Computed values

r2SCAN run on MgTi4C2S in P-6m2 finished: enthalpy of formation = -1.0 eV/atom
PBE with independent particles and HSE06's gap, where absorption reaches 1 per μm run on Na₃Ag₃Sb₂ in R3̄m, #166, gap: HSE06, wavelength: 589, thickness: 500 (remark: by direct transitions alone, 0.30 eV above the indirect gap) finished: absorption onset (α = 1 μm⁻¹) = 1.04 eV
r2SCAN run on CsLuSn₂O₆ in P6₃/mcm, #193 finished: enthalpy of formation = -2.3 eV/atom
r²SCAN+rVV10 run on AcH₃ in P6₃/m, #176 finished: mean atomic volume = 18 Å^3/atom